Relaxed structures from a DFT study of interstitial Na at the threading screw (c-type) dislocation in ZnO (P63mc)

They can include metastable forms and reference structures, such as a clean host or a free molecule. Learned potentials proposed many of the starting structures, and made any amorphous part.

The defect in the dipole's cell (NaO336Zn336, charge -1), relaxed in r2SCAN:
673
Lattice="17.7143 -19.567 2.6031 20.9673 19.567 -2.603 0 0 10.4225" pbc="T T T"
O 27.661 12.129 -1.481
O 18.075 12.088 -1.407
O 16.521 14.853 -1.419
O 21.254 12.12 -1.261
O 24.459 12.137 -1.29
Zn 14.768 10.239 -1.088
O 19.644 14.951 -1.131
O 22.858 14.952 -1.081
Zn 16.4 7.48 -0.872
Zn 27.705 10.248 -0.908
Zn 16.403 12.977 -0.865
Zn 26.072 7.457 -0.787
Zn 18.017 10.224 -0.804
O 21.229 17.76 -0.793
Zn 19.616 7.429 -0.685
Zn 22.852 7.44 -0.656
Zn 21.237 10.239 -0.68
Zn 24.466 10.254 -0.716
Zn 26.101 13.046 -0.694
Zn 24.474 4.638 -0.566
Zn 17.988 4.651 -0.6
Zn 19.622 13.042 -0.641
Zn 22.856 13.045 -0.583
Zn 21.228 4.648 -0.505
Zn 17.981 15.818 -0.494
Zn 21.236 15.831 -0.372
O 35.612 1.861 -0.182
O 5.128 4.643 -0.096
Zn 27.515 -0.88 0.142
Zn 1.875 0.895 0.134
Zn 5.119 0.887 0.117
O 8.303 4.77 0.088
Zn 14.572 -0.883 0.171
Zn 8.319 0.844 0.199
Zn 37.3 0.887 0.203
O 9.769 2.129 0.175
O 34.056 4.646 0.294
Zn 34.028 0.824 0.416
O 32.247 1.804 0.356
O 9.991 7.449 0.408
Zn 16.337 -3.66 0.508
Zn 6.731 3.659 0.512
O 11.592 10.239 0.539
O 30.971 -4.693 0.634
O 11.455 -4.645 0.622
O 11.648 4.645 0.596
Zn 30.747 -1.54 0.75
Zn 11.54 1.547 0.75
O 30.834 4.674 0.737
O 13.217 7.462 0.769
Zn 27.594 -6.621 0.906
Zn 29.152 -4.031 0.883
Zn 13.125 -3.58 0.856
Zn 9.83 3.924 0.928
Zn 8.282 6.574 0.855
O 29.249 7.463 0.923
O 14.817 10.259 0.892
Zn 32.514 3.677 1.048
O 8.289 -4.61 1.1
O 13.444 1.997 1.07
O 14.834 4.696 1.122
O 16.43 7.463 1.105
O 27.64 10.253 1.07
O 16.456 13.025 1.105
O 9.963 -1.711 1.216
O 29.195 1.883 1.152
O 27.578 4.683 1.15
Zn 11.543 6.525 1.207
O 26.01 7.467 1.187
O 18.044 10.243 1.171
Zn 30.876 -6.554 1.299
Zn 11.572 -6.494 1.252
O 32.647 -1.954 1.31
O 19.62 7.421 1.292
O 22.826 7.439 1.324
O 21.234 10.259 1.298
O 24.43 10.281 1.261
O 19.648 13.085 1.337
O 26.052 13.094 1.287
Zn 9.959 -9.318 1.395
O 5.113 -4.612 1.419
O 17.991 4.606 1.379
O 24.428 4.618 1.416
Zn 30.927 6.531 1.379
Zn 13.144 9.336 1.363
O 22.843 13.087 1.393
Zn 9.98 -3.686 1.517
O 21.21 4.61 1.475
Zn 29.311 9.328 1.549
Zn 14.753 12.131 1.512
O 18.033 15.894 1.481
Zn 8.359 -6.507 1.624
O 6.72 -1.809 1.594
O 16.348 1.769 1.646
O 26.06 1.812 1.603
Zn 13.15 3.83 1.647
Zn 29.278 3.808 1.581
Zn 14.757 6.587 1.638
O 21.243 15.888 1.604
Zn 32.511 -3.882 1.658
Zn 30.892 1.099 1.681
O 19.582 1.804 1.719
O 22.823 1.806 1.718
Zn 27.678 6.565 1.708
Zn 16.374 9.343 1.686
O 3.506 -1.809 1.766
O 35.691 -1.792 1.786
Zn 26.064 9.33 1.804
Zn 18.02 12.097 1.83
Zn 27.678 12.088 1.76
Zn 16.363 14.879 1.817
Zn 17.975 6.514 1.885
Zn 24.455 6.518 1.937
Zn 19.617 9.3 1.882
Zn 22.845 9.316 1.923
Zn 24.466 12.126 1.944
Zn 6.77 -3.739 2.019
O 21.141 -0.98 2.034
O 24.342 -0.984 2.037
Zn 16.334 3.721 1.978
Zn 26.079 3.737 2.024
Zn 21.221 6.512 1.992
Zn 21.234 12.111 1.972
O 17.895 -0.993 2.059
O 27.427 -0.964 2.116
O 1.877 0.977 2.115
O 5.141 0.984 2.104
Zn 19.608 14.906 2.099
Zn 3.518 -3.735 2.193
O 14.543 -1.049 2.202
O 8.365 1.017 2.201
Zn 27.731 0.965 2.211
O 37.291 0.981 2.185
Zn 19.582 3.729 2.154
Zn 22.832 3.726 2.161
Zn 22.851 14.905 2.151
O 19.559 -3.762 2.341
O 22.806 -3.77 2.348
Zn 8.271 -0.921 2.287
Zn 11.066 -0.627 2.262
Zn 14.631 0.959 2.274
O 30.363 -0.704 2.392
Zn 17.956 0.945 2.432
Zn 24.463 0.95 2.403
O 33.979 1.015 2.399
Zn 21.228 17.681 2.43
O 19.589 -14.926 2.468
O 21.193 -6.544 2.535
O 16.314 -3.755 2.486
O 26.061 -3.778 2.484
Zn 1.89 -0.955 2.524
Zn 5.133 -0.958 2.462
Zn 33.976 -1.023 2.51
Zn 21.204 0.947 2.45
O 6.76 3.756 2.502
O 16.325 -14.928 2.587
O 21.21 -12.133 2.61
O 19.585 -9.338 2.639
O 24.441 -6.558 2.621
O 17.961 -6.537 2.602
Zn 37.311 -0.965 2.552
O 17.967 -12.142 2.654
O 24.423 -12.09 2.72
O 22.814 -9.324 2.662
O 11.552 1.133 2.698
O 16.357 -9.345 2.766
O 26.067 -9.349 2.844
O 14.729 -6.572 2.816
O 13.077 -3.795 2.843
Zn 28.893 -2 2.841
Zn 16.271 -1.808 2.835
Zn 19.526 -1.838 2.771
Zn 22.739 -1.846 2.775
Zn 3.507 1.821 2.833
O 8.356 6.572 2.831
O 14.731 -12.122 2.851
O 27.666 -6.581 2.885
O 29.278 -3.878 2.863
Zn 25.876 -1.851 2.877
Zn 6.727 1.825 2.928
O 9.956 3.855 2.88
Zn 21.212 -15.897 3.018
O 13.117 -9.318 3.034
Zn 21.177 -4.64 3.035
Zn 35.696 1.782 3.029
O 32.487 3.824 3.026
O 10 9.33 3.002
Zn 17.98 -15.895 3.059
Zn 24.399 -4.651 3.097
Zn 17.961 -4.629 3.106
Zn 5.109 4.629 3.126
Zn 19.6 -13.096 3.205
Zn 22.813 -13.093 3.239
O 11.495 -12.11 3.16
Zn 19.588 -7.455 3.22
Zn 22.794 -7.443 3.236
O 11.501 -6.507 3.232
Zn 9.825 1.925 3.228
O 11.607 6.503 3.189
Zn 14.76 -15.918 3.267
Zn 16.378 -13.097 3.325
Zn 17.995 -10.285 3.314
Zn 21.2 -10.275 3.266
O 30.908 -6.548 3.279
Zn 14.771 -4.673 3.313
O 13.212 9.305 3.343
Zn 24.396 -10.242 3.378
O 9.897 -9.307 3.373
Zn 16.392 -7.465 3.352
Zn 25.995 -7.472 3.416
Zn 27.567 -4.693 3.397
Zn 13.186 -1.933 3.405
Zn 8.261 4.688 3.395
O 30.87 6.54 3.358
Zn 14.779 -10.262 3.508
O 9.775 -3.835 3.486
Zn 34.193 4.685 3.485
O 29.256 9.329 3.528
O 14.823 12.131 3.494
Zn 13.165 -13.067 3.586
Zn 27.64 -10.25 3.627
O 8.263 -6.544 3.604
O 32.556 -3.882 3.57
Zn 32.683 1.961 3.57
O 13.147 3.592 3.615
O 29.149 3.956 3.558
O 14.792 6.464 3.612
Zn 9.934 7.46 3.627
Zn 29.232 -7.456 3.727
Zn 13.175 -7.449 3.656
O 30.745 1.502 3.721
O 27.603 6.602 3.685
O 16.414 9.293 3.664
O 27.643 12.117 3.737
Zn 11.567 -10.254 3.816
Zn 11.551 -4.622 3.822
O 26.024 9.345 3.78
Zn 11.553 10.285 3.775
O 18.053 12.1 3.806
O 16.462 14.942 3.804
Zn 30.835 -4.673 3.872
Zn 11.484 4.651 3.851
O 18.004 6.463 3.864
O 24.43 6.473 3.918
O 19.635 9.279 3.859
O 22.84 9.298 3.902
O 24.452 12.151 3.921
Zn 9.961 -7.451 4.023
O 6.693 -3.645 4.008
O 11.346 -1.363 3.974
O 16.375 3.646 3.955
O 26.044 3.648 4.015
Zn 30.949 4.663 3.954
O 21.224 6.471 3.969
Zn 13.13 7.455 4.017
O 21.248 12.117 3.952
O 19.595 3.672 4.131
O 22.82 3.665 4.14
Zn 29.314 7.463 4.143
Zn 14.755 10.266 4.122
O 19.651 14.936 4.081
O 22.863 14.954 4.131
O 3.484 -3.674 4.172
O 27.694 0.816 4.231
O 8.186 -0.787 4.266
Zn 30.188 -0.192 4.273
O 14.619 0.839 4.272
Zn 12.783 1.733 4.335
Zn 14.696 4.618 4.315
Zn 16.355 7.439 4.333
Zn 27.692 10.238 4.313
Zn 16.388 13.036 4.3
Zn 8.285 -4.761 4.386
Zn 9.562 -2.14 4.353
O 5.074 -0.877 4.44
O 17.941 0.889 4.409
O 21.198 0.889 4.431
O 24.44 0.868 4.391
Zn 28.991 2.267 4.392
Zn 27.589 4.808 4.418
Zn 26.026 7.502 4.435
Zn 17.991 10.226 4.398
O 21.265 17.754 4.412
O 1.874 -0.891 4.501
O 37.337 -0.889 4.525
O 34.112 -0.817 4.465
Zn 19.592 7.426 4.523
Zn 21.221 10.235 4.531
Zn 24.444 10.273 4.499
Zn 26.094 13.058 4.52
Zn 5.119 -4.653 4.646
Na 32.227 -2.005 4.639
Zn 17.943 4.638 4.613
Zn 24.447 4.641 4.646
Zn 22.831 7.441 4.557
Zn 19.614 13.03 4.573
Zn 22.846 13.049 4.63
Zn 21.206 4.644 4.706
Zn 18.003 15.824 4.69
O 16.341 -1.878 4.822
O 19.576 -1.883 4.751
O 22.821 -1.893 4.756
Zn 26.081 1.838 4.838
O 3.526 1.87 4.814
Zn 16.247 1.857 4.777
Zn 21.241 15.829 4.835
Zn 6.689 -1.871 4.92
O 26.076 -1.898 4.858
Zn 35.66 -1.876 4.931
O 29.422 -1.794 4.928
O 6.823 1.862 4.911
Zn 19.563 1.872 4.939
Zn 22.828 1.864 4.943
O 17.975 -15.823 5.037
O 21.224 -15.822 4.997
O 21.206 -4.663 5.014
Zn 3.488 -1.883 5.003
O 35.676 1.873 5.016
O 17.957 -4.655 5.085
O 24.471 -4.67 5.081
O 5.157 4.637 5.107
O 14.732 -15.835 5.242
O 19.604 -13.046 5.182
O 22.842 -13.032 5.219
O 21.219 -10.246 5.244
O 19.592 -7.454 5.198
O 22.838 -7.444 5.215
O 10.151 1.883 5.158
O 16.359 -13.046 5.303
O 17.989 -10.266 5.291
O 16.382 -7.489 5.329
O 14.789 -4.773 5.292
Zn 17.967 -0.887 5.285
Zn 21.195 -0.9 5.27
Zn 24.421 -0.893 5.294
Zn 1.896 0.895 5.344
Zn 5.158 0.891 5.333
O 24.459 -10.223 5.354
O 26.099 -7.439 5.392
O 27.77 -4.613 5.368
O 13.326 -2.126 5.377
Zn 27.679 -0.926 5.366
Zn 14.776 -0.841 5.39
Zn 8.499 0.885 5.407
Zn 37.33 0.875 5.414
O 8.412 4.65 5.364
Zn 17.971 -17.749 5.476
O 14.743 -10.233 5.486
O 32.609 2.058 5.546
O 34.142 4.749 5.468
O 13.136 -12.998 5.561
O 13.108 -7.453 5.638
Zn 19.592 -3.681 5.575
Zn 22.825 -3.697 5.574
Zn 34.128 0.78 5.609
O 10.007 7.444 5.605
Zn 19.607 -14.948 5.7
O 29.354 -7.426 5.707
Zn 16.363 -3.66 5.699
Zn 26.052 -3.696 5.72
Zn 6.751 3.66 5.742
Zn 16.391 -14.951 5.82
Zn 21.212 -12.124 5.844
O 11.509 -10.244 5.796
Zn 17.996 -6.482 5.829
Zn 21.207 -6.487 5.771
O 11.451 -4.642 5.819
O 11.637 4.647 5.822
O 11.602 10.245 5.754
Zn 18.006 -12.142 5.888
Zn 19.605 -9.307 5.873
Zn 22.812 -9.293 5.901
Zn 24.435 -6.489 5.863
O 31.018 -4.547 5.884
Zn 24.406 -12.093 5.967
Zn 16.413 -9.332 6.003
O 9.888 -7.453 6.005
Zn 11.558 -1.53 5.962
O 30.845 4.638 5.959
Zn 8.338 6.494 6.048
O 13.206 7.445 5.993
Zn 14.809 -12.107 6.077
Zn 26.047 -9.296 6.073
Zn 14.819 -6.573 6.07
Zn 27.674 -6.47 6.094
Zn 13.269 -3.918 6.135
Zn 29.318 -3.565 6.062
Zn 9.965 3.59 6.07
O 29.247 7.472 6.126
O 14.815 10.253 6.1
Zn 13.18 -9.318 6.266
O 9.653 -1.991 6.295
Zn 30.939 1.652 6.321
O 29.062 2 6.342
Zn 32.65 3.879 6.33
O 14.814 4.616 6.287
O 16.414 7.437 6.308
O 27.656 10.29 6.292
O 16.477 12.982 6.276
Zn 11.586 -12.112 6.401
Zn 11.563 -6.518 6.436
O 8.27 -4.688 6.359
O 13.139 1.722 6.401
O 27.582 4.714 6.392
Zn 11.529 6.502 6.443
O 26.011 7.488 6.41
O 18.044 10.218 6.373
Zn 30.88 -6.433 6.502
O 19.624 7.415 6.501
O 22.832 7.438 6.535
O 21.239 10.258 6.51
O 24.435 10.291 6.476
O 26.068 13.11 6.499
Zn 9.965 -9.323 6.605
O 5.113 -4.6 6.625
O 17.994 4.611 6.596
O 24.439 4.608 6.625
Zn 30.923 6.536 6.563
Zn 13.147 9.323 6.57
O 19.651 13.079 6.552
O 22.851 13.091 6.607
Zn 13.122 3.699 6.708
O 21.222 4.606 6.685
Zn 14.76 12.125 6.713
O 18.075 15.914 6.68
O 32.631 -1.704 6.827
O 16.381 1.812 6.773
O 26.095 1.754 6.825
Zn 14.745 6.514 6.81
Zn 29.319 9.34 6.76
O 21.267 15.893 6.813
Zn 8.348 -6.577 6.875
Zn 9.956 -3.819 6.875
Zn 32.526 -3.679 6.912
O 6.754 -1.763 6.891
O 35.792 -1.805 6.935
O 19.599 1.805 6.921
O 22.848 1.793 6.926
Zn 29.262 3.891 6.927
Zn 27.676 6.604 6.947
Zn 16.368 9.32 6.884
O 3.523 -1.803 6.984
Zn 26.077 9.359 7.021
Zn 18.035 12.061 7.041
Zn 16.51 14.765 7.045
Zn 17.974 6.52 7.093
Zn 24.46 6.512 7.148
Zn 19.623 9.292 7.092
Zn 22.853 9.316 7.134
Zn 6.77 -3.716 7.22
O 21.206 -0.985 7.249
Zn 16.336 3.743 7.199
Zn 26.084 3.702 7.218
Zn 21.226 6.509 7.201
Zn 21.245 12.109 7.184
Zn 24.483 12.14 7.155
O 17.949 -0.983 7.271
O 24.475 -1.003 7.268
O 1.895 0.981 7.328
O 5.17 0.996 7.316
Zn 19.644 14.9 7.312
Zn 3.522 -3.731 7.411
O 27.846 -1.103 7.371
O 14.733 -1.007 7.389
O 37.309 0.985 7.404
O 8.531 1.05 7.439
Zn 19.589 3.731 7.357
Zn 22.841 3.718 7.373
Zn 22.878 14.911 7.362
O 17.971 -17.696 7.457
Zn 8.478 -0.958 7.513
Zn 12.022 0.66 7.457
Zn 14.827 0.932 7.473
Zn 27.765 0.905 7.467
O 19.588 -3.756 7.554
O 22.837 -3.773 7.552
Zn 24.476 0.94 7.64
Zn 17.972 0.958 7.628
O 34.04 1.024 7.632
O 19.607 -14.925 7.679
O 21.211 -6.545 7.748
O 16.34 -3.753 7.689
O 26.085 -3.794 7.691
Zn 1.912 -0.95 7.739
Zn 5.149 -0.944 7.688
Zn 34.258 -0.936 7.709
Zn 31.445 -0.57 7.689
Zn 21.218 0.947 7.659
O 6.771 3.752 7.72
Zn 21.276 17.681 7.651
O 16.355 -14.915 7.8
O 21.227 -12.137 7.822
O 24.454 -6.554 7.839
O 17.976 -6.536 7.809
Zn 37.375 -0.959 7.76
O 17.984 -12.135 7.866
O 24.466 -12.134 7.941
O 19.598 -9.337 7.851
O 22.834 -9.338 7.876
O 11.551 -1.105 7.899
O 26.077 -9.354 8.048
O 16.374 -9.33 7.979
O 14.752 -6.56 8.047
O 29.336 -3.817 8.049
Zn 19.582 -1.83 7.985
Zn 22.827 -1.847 7.976
Zn 26.09 -1.847 8.029
Zn 3.53 1.828 8.039
O 8.364 6.568 8.023
O 14.765 -12.081 8.055
O 27.694 -6.59 8.064
O 13.146 -3.842 8.086
Zn 16.367 -1.822 8.109
Zn 6.803 1.806 8.076
O 10.014 3.8 8.057
Zn 21.231 -15.894 8.227
O 13.12 -9.308 8.245
Zn 21.207 -4.637 8.246
O 30.855 1.158 8.229
Zn 35.727 1.821 8.25
O 9.984 9.306 8.21
Zn 17.997 -15.895 8.27
Zn 17.99 -4.63 8.307
Zn 24.428 -4.643 8.332
O 32.498 3.777 8.3
Zn 5.121 4.615 8.347
Zn 19.612 -13.095 8.417
O 11.505 -12.098 8.384
Zn 19.603 -7.454 8.43
Zn 22.813 -7.452 8.448
O 11.501 -6.488 8.418
Zn 13.272 -1.91 8.416
O 11.604 6.508 8.424
Zn 14.781 -15.908 8.456
Zn 16.391 -13.086 8.535
Zn 22.829 -13.1 8.453
Zn 18.007 -10.281 8.529
Zn 21.212 -10.278 8.478
O 30.935 -6.51 8.486
Zn 27.635 -4.688 8.535
Zn 8.318 4.671 8.532
O 30.857 6.504 8.543
Zn 24.422 -10.271 8.58
O 9.899 -9.283 8.586
Zn 16.416 -7.46 8.58
Zn 26.026 -7.469 8.608
Zn 14.841 -4.674 8.6
Zn 29.192 -1.971 8.641
Zn 9.895 1.939 8.623
O 13.217 9.305 8.551
Zn 14.793 -10.232 8.726
O 13.325 3.842 8.678
Zn 34.206 4.667 8.745
O 29.26 9.308 8.737
O 14.849 12.099 8.697
Zn 13.209 -12.997 8.813
Zn 27.649 -10.256 8.83
O 8.315 -6.449 8.85
O 9.962 -3.573 8.843
Zn 32.608 1.881 8.768
O 14.845 6.547 8.791
Zn 9.926 7.442 8.848
Zn 13.176 -7.436 8.857
Zn 29.259 -7.439 8.927
O 32.687 -3.869 8.87
O 29.247 3.676 8.881
O 27.647 6.503 8.918
O 16.442 9.314 8.864
Zn 11.567 -10.235 9.032
Zn 11.548 4.625 9.022
O 26.049 9.316 8.995
Zn 11.54 10.239 8.982
Zn 11.623 -4.633 9.073
Zn 30.882 -4.626 9.065
O 18.026 6.472 9.074
O 24.445 6.469 9.125
O 19.654 9.277 9.069
O 22.851 9.296 9.112
O 6.732 -3.639 9.197
O 11.743 1.383 9.176
O 16.41 3.647 9.188
O 26.045 3.639 9.197
Zn 30.948 4.651 9.187
O 21.242 6.472 9.178
Zn 13.146 7.454 9.209
Zn 9.979 -7.43 9.256
O 31.033 -1.485 9.276
O 19.622 3.671 9.336
O 3.514 -3.672 9.388
O 22.837 3.667 9.35
Zn 29.322 7.446 9.368
O 8.496 -0.837 9.51
O 14.902 0.792 9.455
O 27.7 0.793 9.46
Zn 13.531 2.149 9.549
Zn 6.753 -7.422 9.569
Zn 8.418 -4.6 9.551
Zn 10.348 -1.718 9.571
O 18.02 0.876 9.607
O 21.225 0.885 9.638
O 24.457 0.876 9.617
Zn 29.416 1.812 9.569
Zn 27.682 4.659 9.603
Zn 14.82 4.765 9.57
O 1.918 -0.894 9.717
O 5.168 -0.888 9.664
O 37.383 -0.882 9.739
O 34.243 -0.824 9.693
Zn 32.861 -2.173 9.768
Zn 5.168 -4.634 9.859
Zn 6.866 -1.85 10.02
O 19.529 -1.885 9.964
O 22.767 -1.903 9.952
O 25.969 -1.934 9.999
O 3.499 1.87 10.02
Zn 26.122 1.855 10.037
O 16.244 -1.866 10.092
O 6.746 1.874 10.064
Zn 16.408 1.872 10.096
O 17.98 -15.818 10.25
O 21.23 -15.817 10.205
O 21.176 -4.665 10.225
Zn 3.554 -1.877 10.207
Zn 35.792 -1.909 10.24
Zn 19.613 1.878 10.161
Zn 22.847 1.869 10.16
O 17.919 -4.651 10.289
O 24.426 -4.681 10.309
O 12.912 -1.88 10.348
O 14.735 -15.815 10.441
O 19.595 -13.04 10.395
O 22.832 -13.049 10.43
O 19.566 -7.45 10.409
O 22.809 -7.455 10.424
O 16.353 -13.037 10.515
O 21.201 -10.25 10.455
O 17.967 -10.25 10.506
O 27.589 -4.836 10.511
Zn 17.912 -0.892 10.499
Zn 21.158 -0.904 10.475
Zn 24.372 -0.906 10.477
O 24.429 -10.256 10.555
O 26.029 -7.522 10.586
O 16.334 -7.448 10.555
O 14.67 -4.651 10.569
O 28.941 -2.212 10.604
Zn 17.991 -17.742 10.687
O 14.73 -10.234 10.703
O 13.129 -13.022 10.789
O 13.088 -7.448 10.836
Zn 19.564 -3.684 10.783
Zn 22.795 -3.694 10.788
Zn 19.613 -14.943 10.911
O 29.322 -7.475 10.914
Zn 26.033 -3.697 10.909
Zn 16.396 -14.94 11.027
O 11.502 -10.25 11.008
Zn 17.975 -6.476 11.047
Zn 21.188 -6.489 10.979
Zn 17.999 -12.129 11.099
Zn 21.209 -12.128 11.054
Zn 19.594 -9.304 11.084
Zn 22.801 -9.303 11.106
Zn 24.413 -6.505 11.061
Zn 24.406 -12.125 11.165
Zn 16.389 -9.303 11.214
O 9.896 -7.444 11.231
Zn 14.8 -12.106 11.297
Zn 26.014 -9.358 11.286
Zn 14.757 -6.49 11.265
Zn 13.169 -9.306 11.478
Zn 11.567 -12.122 11.604
O 17.948 -17.696 12.668
